Crystal	Symmetry	Case	Method	n-type Seebeck coefficient S (10¹⁹ cm⁻³, 600 K, CRTA) [uV/K]	Seebeck coefficient at 600 K and a hole concentration of 10¹⁹ cm⁻³ in the constant relaxation time approximation [uV/K]
rhombohedral Rb3Au3P2	R-3m	temperature: 600, doping: 19	a constant relaxation time in PBEsol	-426	479